First-principles data

PBEsol predicts that Pt6GeSi2 [P-6] (+3% biaxial strain in the (0001) plane) has a volume of 14.8 Å³/atom.
MACE-MPA-0 (machine-learned potential) predicts that CuZnO2 [P3m1] has a volume of 12.1 Å³/atom.